## AlIn3Te4 (I422)
MS0 results
remark: doubtful: the cell and its end members may not have kept one structure
formation energy referenced to the I4/mcm phases of InTe and AlTe: 101.2 meV per atom